DFT results

Y₃UGe₃ (space group No. 161) | DFT-r2SCAN (remark: the magnetic order is undecided) | net spin moment: 0.4 μ_B/atom